| compound | system | functional | remark | infrared intensity per cell for polarization perpendicular to the surface [km/mol] |
|---|---|---|---|---|
| SiO2(101) (α-cristobalite, 4.9 single silanols/nm²) | band of the bend of OH bonded to Hf and Si (one mode per cell) at the reacting site before the step O-HfI3* + H2O → O-HfI2(OH)* + HI (earlier: HfI4 binds at O-H and loses I as HI), A_cell = 1.6 nm² | r²SCAN+rVV10 | not checked against measurements | 120 |